Calculated properties

formula; space group; case; theory; remark; result
Br6K2Sn; No. 14; -; HSE06@PBE; -; theoretical occupied-unoccupied gap 2.791 eV
In3PAsSb; P3m1; -; DFT (PBE); -; theoretical occupied-unoccupied gap 0.000 eV
α-GeTe; -; Ga on the Ge site (Ga_Ge), 1 in 16; DFT (PBEsol); -; theoretical occupied-unoccupied gap 0.000 eV
Ba2ZrPbO6; I4/m; N substituting for O (4-fold site), 16.7% N; HSE06 hybrid DFT; -; "theoretical occupied-unoccupied gap 0.865 eV; net spin magnetic moment per cell 1 μ_B; highest spin moment of any atom 0.585 μ_B"
PtS3SeSn; No. 46; neutral interstitial Sn (Sn_i), 24-atom cell; DFT (PBEsol); -; theoretical occupied-unoccupied gap 0.000 eV
trigonal Te; -; -; r2SCAN+rVV10; -; theoretical occupied-unoccupied gap 0.118 eV
W4Se5Te3; P3m1; neutral Te interstitial, 36-atom cell; rev-vdW-DF2; doubtful: the cells may differ in a second way, such as a distortion that only some of them made, so their differences needn't come from the stated change; theoretical occupied-unoccupied gap 0.000 eV
ordered Ge0.25Si0.75; No. 156; Sb on the Ge site (Sb_Ge) (site 3 of 3), 1 in 9; DFT-LDA; -; theoretical occupied-unoccupied gap 0.000 eV
Sn2Si7C; P1; -; DFT (PBE); -; theoretical occupied-unoccupied gap 0.000 eV
CdPbSeTe; No. 160; under +3% of biaxial strain in the (0001) plane (on the ordered crystal's own axes); DFT (PBEsol); -; theoretical occupied-unoccupied gap 0.064 eV
ZrSiS; P4/nmm; Hf substituting for Zr, under -2.4% of biaxial strain in the (001) plane, 1 in 8; HSE06 hybrid DFT; -; theoretical occupied-unoccupied gap 0.000 eV
Si; No. 12; substitutional Ga dopant (Ga_Si) (site 2 of 4), 12.5% Ga; GFN1-xTB (tight binding); -; theoretical occupied-unoccupied gap 0.000 eV
SnGe4Te5; Cm; Bi substituting for Te (site 3 of 3), 10% Bi; DFT (PBEsol); -; theoretical occupied-unoccupied gap 0.000 eV
monoclinic HfO2; -; neutral O vacancy (V_O) (4-fold site), 24-atom cell; PBE0; -; theoretical occupied-unoccupied gap 3.103 eV
ordered AlTa0.5Nb0.5O4; No. 30; neutral Ta vacancy (V_Ta), 48-atom cell; r2SCAN0; -; "theoretical occupied-unoccupied gap 3.808 eV; net spin magnetic moment per cell 5 μ_B; highest spin moment of any atom 1.124 μ_B"
half-Heusler AuSnY; -; -; MS2; -; theoretical occupied-unoccupied gap 0.022 eV
ordered GaTe0.75Se0.25; No. 156; neutral Li interstitial defect (Li_i), under +2.25% of biaxial strain in the (0001) plane, 32-atom cell; PBE+D3(BJ); -; theoretical occupied-unoccupied gap 0.000 eV
HfSiSe; P4/nmm; Br substituting for Se, under -1% of biaxial strain in the (001) plane, 1 in 16; PW91; -; theoretical occupied-unoccupied gap 0.000 eV
ordered In0.5Ga0.5N; No. 115; neutral H interstitial defect (H_i), 32-atom cell; PW91; -; theoretical occupied-unoccupied gap 0.000 eV
Al2NP; R3m; O substituting for N, 25% O; DFT-LDA; -; theoretical occupied-unoccupied gap 0.000 eV
Mo4S3Te5; Cm; neutral Te interstitial, 24-atom cell; DFT-LDA; -; theoretical occupied-unoccupied gap 0.090 eV
Cu2O; Pn-3m; neutral O interstitial, 24-atom cell; DFT (PBEsol); doubtful: the moment doesn't fit the electron count, so bands are partly filled on this k-mesh; theoretical occupied-unoccupied gap 0.000 eV
B4S7Sr; No. 31; As on the S site (As_S) (site 4 of 4), 7.14% As; r2SCAN+D3(BJ); -; theoretical occupied-unoccupied gap 1.142 eV
β-InSe; No. 194; Pb on the In site (Pb_In), 1 in 16; HSE03; doubtful: the step to a band edge, which was taken from another method's bands, may not hold here; theoretical occupied-unoccupied gap 0.000 eV
CrMoS2Se2; No. 156; -; optB88-vdW; -; theoretical occupied-unoccupied gap 0.000 eV
LiNbO3-type LiO3Ta; -; Ru on the Ta site (Ru_Ta), 1 in 8; HSE06@PBE; -; "theoretical occupied-unoccupied gap 2.551 eV; net spin magnetic moment per cell 3 μ_B; highest spin moment of any atom 1.891 μ_B"
ScInSb2Te6; -; sheet; DFT (PBE); -; theoretical occupied-unoccupied gap 0.122 eV
ordered InP0.5As0.25Sb0.25; No. 111; Si on the Sb site (Si_Sb), 1 in 4; revTPSS; -; theoretical occupied-unoccupied gap 0.000 eV
PtSiTi; No. 216; Mn on the Ti site (Mn_Ti), 25% Mn; DFT (PBEsol); -; theoretical occupied-unoccupied gap 0.000 eV
Al2As7In5; No. 8; -; DFT (PBE); -; theoretical occupied-unoccupied gap 0.000 eV
GeS2; Ibam; In substituting for Ge, under -2.4% of biaxial strain in the (001) plane, 1 in 12; DFT-LDA; -; theoretical occupied-unoccupied gap 0.000 eV
antiperovskite CInY3; -; neutral Y antisite on the In site (Y_In), 35-atom cell; DFT-LDA; doubtful: the moment doesn't fit the electron count, so bands are partly filled on this k-mesh; theoretical occupied-unoccupied gap 0.000 eV